Computed values

cubic AgAl (P2<sub>1</sub>3), at the lattice parameters of PdAl by PBEsol => avg. NN distance r<sub>NN</sub> 2.537 angstrom, average distance from the Ag site to its 13 nearest neighbors 2.780 angstrom
cubic MgNiBi (F-43m), at the lattice parameters of MgNiSb by PBEsol => avg. NN distance r<sub>NN</sub> 2.603 angstrom, average distance from the Bi site to its 4 nearest neighbors 2.603 angstrom
rhombohedral TiZrVC<sub>2</sub> (R3m), at the lattice parameters of TiTaVC<sub>2</sub> by PBEsol => avg. NN distance r<sub>NN</sub> 2.080 angstrom, average distance from the Zr site to its 3 nearest neighbors 2.176 angstrom
Zr3Si (Pm-3m), on the lattice of Zr3Al by PBEsol => avg. NN distance r<sub>NN</sub> 3.061 angstrom, average distance from the Si site to its 12 nearest neighbors 3.061 angstrom
RbCl (Pm-3m), on the lattice of CsCl by PBEsol => avg. NN distance r<sub>NN</sub> 3.526 angstrom, average distance from the Rb site to its 8 nearest neighbors 3.526 angstrom
rhombohedral ordered Cd<sub>0.5</sub>Zn<sub>0.5</sub>Se (R3m), at the lattice parameters of CdZnS<sub>2</sub> by PBEsol => avg. NN distance r<sub>NN</sub> 2.384 angstrom, average distance from the Se site to its 4 nearest neighbors 2.430 angstrom
HgZnS2 (R3m), on the lattice of CdZnS2 by PBEsol => avg. NN distance r<sub>NN</sub> 2.366 angstrom, average distance from the Hg site to its 4 nearest neighbors 2.505 angstrom
tetragonal Al<sub>3</sub>PSb<sub>2</sub> (I-4m2), applied [001]–[100] shear of +2.25% by PBEsol => avg. NN distance r<sub>NN</sub> 2.532 angstrom, shortest Sb–neighbor distance in the first coordination shell 2.624 angstrom, largest Sb–ligand distance in the first coordination shell 2.646 angstrom